First-principles data

| Compound | Case | Functional | Net spin on all the C atoms [electrons] | Net spin on all the Mg atoms [electrons] | Net spin on all the P atoms [electrons] | Net spin on all the Si atoms [electrons] |
|---|---|---|---|---|---|---|
| 4H-SiC | Mg–P complex (Mg(Si)–P(C)), 4H polytype, charge 0, spin 1/2, on the quasi-cubic site of C and the quasi-cubic site of Si, about Cs symmetry | DD-PBE0 on HSE06 geometries | 0.87 | 0.05 | 0.03 | 0.05 |